Relaxed structures from a DFT study of N on B's site next to interstitial H in BN (P63/mmc); at the measured lattice

They can include metastable forms, forms that only their symmetry keeps from distorting, and reference structures, such as a clean host or a free molecule. Many lattices were held, and may come from another functional. Learned potentials proposed many of the starting structures, and made any amorphous part.

A supercell with the defect (47 B, 1 H and 49 N atoms, net moment 1 μB), relaxed in r2SCAN:
97
Lattice="7.512 0 6.661 -7.512 0 6.661 0 -8.6741 -6.661" pbc="T T T"
B 0.01 -7.239 -5.07
N -1.031 -4.944 -2.4
B 0.053 -5.746 -1.937
B 3.743 -7.97 -1.655
B 1.232 -7.942 -1.681
N -0.024 -7.19 -1.737
N 2.496 -7.235 -1.665
N 1.288 -5.049 -1.693
N 0.025 -2.883 -1.699
B -3.816 -7.96 -1.584
B -1.285 -7.887 -1.602
B 2.518 -5.784 -1.646
N -2.596 -7.203 -1.458
N -2.701 -5.882 -0.949
N -6.253 -7.962 1.649
N 3.764 -7.961 1.648
N 6.267 -7.962 1.614
B 5.017 -7.239 1.607
N 2.511 -5.793 1.65
N 5.018 -5.792 1.577
B 3.764 -5.07 1.606
N 3.764 -3.624 1.611
B 2.511 -2.902 1.649
N -3.749 -7.961 1.728
N -1.246 -7.96 1.72
N 1.259 -7.961 1.675
B -5 -7.239 1.694
B 0.007 -7.237 1.708
B 2.511 -7.238 1.657
N -5 -5.794 1.697
N 0.005 -5.793 1.722
B 1.257 -5.07 1.677
N -3.749 -3.626 1.719
N -1.246 -3.627 1.721
N 1.259 -3.625 1.67
B -2.496 -2.904 1.709
B 0.006 -2.904 1.682
N -2.497 -1.457 1.673
N 0.006 -1.457 1.663
N 2.511 -1.456 1.665
B -1.244 -0.734 1.652
B 1.259 -0.734 1.661
B -2.497 -7.234 1.78
B -3.745 -5.073 1.77
B -1.249 -5.073 1.772
N -2.498 -5.794 1.875
H 5.659 -5.426 3.944
B 6.316 -3.605 4.719
N 5.025 -2.947 4.915
B -1.278 -7.97 4.997
B 1.211 -7.968 5.034
N -2.521 -7.241 5.009
N -0.031 -7.24 4.999
B -2.508 -5.789 5.008
B -0.023 -5.792 4.985
N -3.747 -5.057 5.031
N -1.261 -5.059 4.992
N 1.229 -5.068 4.977
B 3.781 -3.673 5.05
B -6.237 -3.606 4.971
B -3.746 -3.609 5.013
B -1.254 -3.609 4.994
B 1.244 -3.62 4.995
N -4.994 -2.884 5.008
N -2.499 -2.877 5.002
N -0.005 -2.879 4.987
N 2.517 -2.93 5.011
B 2.499 -1.47 5.001
B 5.002 -1.486 4.976
B -5.017 -1.445 5.007
B -2.511 -1.428 5.009
B -0.017 -1.424 4.995
N 3.751 -0.751 5.007
N -6.273 -0.73 5.025
N -3.77 -0.718 4.997
N -1.273 -0.677 5.017
N 1.244 -0.722 5
N 6.245 -0.744 4.988
N 2.45 -7.25 5.086
B 2.45 -5.819 5.067
N 3.717 -5.144 5.197
N 0.012 -5.796 8.184
B -1.237 -5.067 8.192
N -1.245 -3.62 8.175
B -2.495 -2.9 8.243
B 0.008 -2.901 8.239
B 1.262 -5.072 8.267
N 1.259 -3.625 8.275
B 2.512 -2.904 8.327
N -2.497 -1.455 8.301
N 0.007 -1.455 8.289
N 2.511 -1.457 8.323
B -3.748 -0.732 8.34
B -1.244 -0.73 8.32
B 1.26 -0.733 8.317
B 3.764 -0.734 8.325
B -0.005 -1.452 11.666

A supercell with the defect (47 B, 1 H and 49 N atoms, net moment 1 μB), relaxed in HSE06:
97
Lattice="7.512 0 6.661 -7.512 0 6.661 0 -8.6741 -6.661" pbc="T T T"
B 0.01 -7.238 -5.062
N -1.024 -4.941 -2.388
B 0.058 -5.746 -1.932
B 3.741 -7.972 -1.657
B 1.231 -7.943 -1.682
N -0.025 -7.191 -1.736
N 2.495 -7.236 -1.666
N 1.292 -5.049 -1.692
N 0.028 -2.881 -1.696
B -3.82 -7.962 -1.591
B -1.289 -7.886 -1.604
B 2.52 -5.785 -1.648
N -2.603 -7.201 -1.467
N -2.712 -5.89 -0.976
N -6.252 -7.962 1.65
N 3.764 -7.96 1.649
N 6.268 -7.961 1.62
B 5.017 -7.238 1.615
N 5.018 -5.791 1.59
B 3.765 -5.069 1.613
N 3.764 -3.624 1.618
N -3.748 -7.961 1.722
N -1.245 -7.959 1.714
N 1.26 -7.96 1.672
B -4.999 -7.238 1.691
B 0.008 -7.236 1.703
B 2.512 -7.238 1.657
N -4.999 -5.793 1.693
N 0.006 -5.792 1.715
N 2.512 -5.792 1.652
B 1.258 -5.07 1.675
N -3.748 -3.625 1.712
N -1.245 -3.626 1.715
N 1.26 -3.624 1.67
B -2.495 -2.903 1.703
B 0.007 -2.903 1.68
B 2.512 -2.901 1.651
N -2.496 -1.456 1.672
N 0.007 -1.456 1.663
N 2.512 -1.456 1.665
B -1.244 -0.733 1.653
B 1.26 -0.733 1.661
B -2.496 -7.234 1.769
B -3.744 -5.072 1.759
B -1.248 -5.072 1.761
N -2.497 -5.793 1.854
H 5.668 -5.422 3.956
B 6.319 -3.603 4.725
N 5.024 -2.949 4.917
B -1.279 -7.971 4.997
B 1.208 -7.969 5.03
N -2.522 -7.242 5.006
N -0.033 -7.241 5
B -2.509 -5.79 5.007
B -0.025 -5.793 4.987
N -3.746 -5.058 5.028
N -1.262 -5.059 4.993
N 1.226 -5.069 4.98
B 3.78 -3.677 5.049
B -6.235 -3.606 4.972
B -3.746 -3.609 5.012
B -1.255 -3.609 4.997
B 1.243 -3.62 4.998
N -4.993 -2.885 5.006
N -2.499 -2.877 5.004
N -0.006 -2.879 4.992
N 2.517 -2.932 5.013
B 2.499 -1.472 5.002
B 5.001 -1.488 4.976
B -5.018 -1.446 5.005
B -2.512 -1.428 5.01
B -0.019 -1.424 4.998
N 3.75 -0.752 5.005
N -6.274 -0.73 5.022
N -3.772 -0.719 4.996
N -1.275 -0.675 5.018
N 1.243 -0.723 5.001
N 6.243 -0.745 4.988
N 2.447 -7.252 5.076
B 2.446 -5.821 5.062
N 3.714 -5.152 5.189
N 0.013 -5.795 8.199
B -1.237 -5.066 8.209
N -1.244 -3.62 8.19
B 0.009 -2.9 8.247
B 1.263 -5.071 8.272
N 1.26 -3.624 8.279
B -2.494 -2.9 8.252
B 2.513 -2.902 8.325
N -2.496 -1.454 8.304
N 0.008 -1.454 8.291
N 2.512 -1.456 8.322
B -3.747 -0.731 8.339
B -1.244 -0.73 8.32
B 1.261 -0.732 8.316
B 3.765 -0.733 8.324
B -0.005 -1.451 11.666

A supercell with the defect (47 B, 1 H and 49 N atoms, net moment 1 μB), relaxed in PBEsol:
97
Lattice="7.512 0 6.661 -7.512 0 6.661 0 -8.6741 -6.661" pbc="T T T"
B 0.013 -7.239 -5.077
N -1.041 -4.95 -2.429
B 0.048 -5.748 -1.96
B 3.739 -7.972 -1.658
B 1.228 -7.942 -1.684
N -0.028 -7.19 -1.743
N 2.492 -7.236 -1.672
B 2.514 -5.785 -1.657
N 1.283 -5.049 -1.716
N 0.021 -2.886 -1.723
B -3.816 -7.956 -1.566
B -1.29 -7.883 -1.589
N -2.597 -7.192 -1.426
N -2.683 -5.87 -0.954
N -6.25 -7.963 1.645
N 3.766 -7.961 1.642
N 6.27 -7.962 1.606
B 5.019 -7.239 1.599
N 2.514 -5.793 1.647
N 5.02 -5.792 1.569
B 3.766 -5.069 1.598
N 3.766 -3.624 1.603
B 2.514 -2.902 1.647
N -3.746 -7.962 1.731
N -1.243 -7.96 1.726
N 1.261 -7.961 1.676
B -4.997 -7.239 1.694
B 0.01 -7.237 1.715
B 2.514 -7.238 1.654
N -4.997 -5.794 1.696
N 0.008 -5.793 1.732
B 1.26 -5.07 1.682
N -3.746 -3.626 1.723
N -1.243 -3.626 1.732
N 1.261 -3.625 1.674
B -2.493 -2.903 1.716
B 0.008 -2.904 1.689
N -2.495 -1.457 1.675
N 0.009 -1.457 1.664
N 2.514 -1.456 1.664
B -1.242 -0.734 1.651
B 1.262 -0.734 1.66
B -2.494 -7.235 1.784
B -3.743 -5.073 1.772
B -1.246 -5.072 1.781
N -2.496 -5.794 1.874
H 5.636 -5.44 3.92
B 6.31 -3.608 4.695
N 5.022 -2.95 4.905
B -1.281 -7.971 4.994
B 1.208 -7.968 5.04
N -2.524 -7.241 5.005
N -0.034 -7.24 5.001
B -2.511 -5.79 5.007
B -0.024 -5.792 4.991
N -3.75 -5.057 5.027
N -1.263 -5.058 4.995
N 1.229 -5.067 4.989
B -6.24 -3.607 4.952
B -3.749 -3.609 5.012
B -1.256 -3.608 5.002
B 1.242 -3.619 5.01
N -4.996 -2.884 5.001
N -2.501 -2.876 5.009
N -0.007 -2.877 5
N 2.516 -2.931 5.027
B 2.496 -1.471 5.01
B 4.999 -1.489 4.969
B -5.019 -1.443 5.009
B -2.513 -1.427 5.023
B -0.021 -1.423 5.008
N 3.749 -0.752 5.007
N -6.276 -0.731 5.025
N -3.771 -0.715 5.009
N -1.276 -0.673 5.033
N 1.242 -0.722 5.008
N 6.241 -0.745 4.978
N 2.448 -7.25 5.101
B 2.452 -5.818 5.085
B 3.779 -3.677 5.062
N 3.723 -5.148 5.229
N 0.015 -5.796 8.176
B -1.234 -5.067 8.186
N -1.242 -3.62 8.165
B -2.492 -2.9 8.235
B 0.011 -2.9 8.232
B 1.265 -5.072 8.262
N 1.262 -3.625 8.27
B 2.515 -2.903 8.326
N -2.494 -1.455 8.297
N 0.009 -1.455 8.285
N 2.514 -1.457 8.322
B -3.745 -0.732 8.339
B -1.242 -0.731 8.319
B 1.262 -0.733 8.315
B 3.767 -0.734 8.323
B -0.009 -1.454 11.655

A supercell with the defect (47 B, 1 H and 49 N atoms, net moment 1 μB), relaxed in RPBE:
97
Lattice="7.512 0 6.661 -7.512 0 6.661 0 -8.6741 -6.661" pbc="T T T"
B 0.01 -7.238 -5.08
N -1.035 -4.948 -2.435
B 0.048 -5.748 -1.948
B 1.23 -7.943 -1.678
N -0.025 -7.191 -1.739
N 2.494 -7.236 -1.657
N 1.282 -5.051 -1.686
N 0.021 -2.888 -1.697
B -3.811 -7.957 -1.58
B 3.742 -7.972 -1.647
B -1.286 -7.887 -1.595
B 2.515 -5.786 -1.637
N -2.591 -7.198 -1.433
N -2.679 -5.871 -0.938
N -6.253 -7.962 1.65
N 6.267 -7.961 1.609
B 5.017 -7.239 1.604
N 5.017 -5.792 1.565
B 3.764 -5.069 1.601
N 3.763 -3.624 1.607
B 2.511 -2.901 1.648
N -3.749 -7.961 1.747
N -1.246 -7.96 1.731
N 1.259 -7.96 1.679
N 3.764 -7.96 1.654
B -5 -7.238 1.706
B 0.006 -7.236 1.713
B 2.511 -7.237 1.661
N -5.001 -5.793 1.709
N 0.005 -5.792 1.722
N 2.511 -5.792 1.652
B 1.257 -5.07 1.676
N -3.75 -3.625 1.73
N -1.246 -3.626 1.72
N 1.258 -3.624 1.667
B -2.496 -2.903 1.713
B 0.005 -2.903 1.679
N -2.497 -1.456 1.675
N 0.006 -1.456 1.66
N 2.511 -1.456 1.669
B -1.245 -0.733 1.651
B 1.259 -0.733 1.662
B -2.497 -7.234 1.799
B -3.746 -5.072 1.787
B -1.249 -5.072 1.778
N -2.499 -5.793 1.895
H 5.651 -5.433 3.91
B 6.313 -3.61 4.705
N 5.025 -2.949 4.911
B -1.277 -7.971 4.995
B 1.212 -7.969 5.027
N -2.521 -7.242 5.013
N -0.03 -7.241 4.989
B -2.509 -5.791 5.01
B -0.021 -5.793 4.974
N -3.749 -5.059 5.04
N -1.26 -5.06 4.985
N 1.233 -5.068 4.964
B -6.239 -3.608 4.976
B -3.747 -3.61 5.016
B -1.254 -3.61 4.987
B 1.245 -3.62 4.989
N -4.995 -2.885 5.012
N -2.499 -2.878 4.998
N -0.004 -2.879 4.979
N 2.518 -2.931 5.015
B 2.499 -1.471 5.006
B 5.002 -1.489 4.977
B -5.016 -1.444 5.006
B -2.51 -1.429 5.008
B -0.018 -1.424 4.994
N 3.751 -0.752 5.015
N -6.274 -0.732 5.024
N -3.768 -0.716 4.993
N -1.273 -0.676 5.018
N 1.244 -0.723 5.004
N 6.244 -0.746 4.987
N 2.453 -7.25 5.082
B 2.456 -5.817 5.068
B 3.781 -3.675 5.057
N 3.724 -5.143 5.221
N -1.245 -3.619 8.15
N 0.013 -5.795 8.16
B -1.237 -5.066 8.171
B -2.495 -2.899 8.232
B 0.008 -2.899 8.225
B 1.262 -5.071 8.259
N 1.259 -3.624 8.267
B 2.512 -2.903 8.33
N -2.497 -1.454 8.301
N 0.007 -1.454 8.284
N 2.511 -1.456 8.327
B -3.748 -0.731 8.348
B -1.245 -0.73 8.322
B 1.26 -0.732 8.318
B 3.764 -0.733 8.33
B -0.007 -1.455 11.667
